{"formula": "rhombohedral Sb", "sg": "R-3m", "case": "at 8 GPa", "xc": "LDA", "remark": "doubtful", "N(E) within ~0.2 eV of E_F [states/eV per atom]": 0.185}
{"formula": "Cu4Zn4AsP3", "sg": "P-43m", "xc": "PET-OMAD-S (machine-learned potential)", "V/N [Å^3/atom]": 15.0}
{"formula": "KHgH2S2", "sg": "P-4m2", "case": "at 8 GPa", "xc": "PET-OMat-S (machine-learned potential)", "V/N [Å^3/atom]": 16.6}
{"formula": "Sr3HfZr2O9", "sg": "P4/mmm", "xc": "MACE-MPA-0 (machine-learned potential)", "ΔH_f [eV/atom]": -3.41}